Calculated properties

InCd$_{2}$LiTe$_{4}$ (space group I$\bar{4}$2m, No. 121), Si$_{In}$, 1 in 4 by PBEsol+D3 (remark: doubtful) → total spin magnetic moment of the cell 0.478 Bohr magnetons, largest local spin magnetic moment μ$_{spin}$ 0.106 Bohr magnetons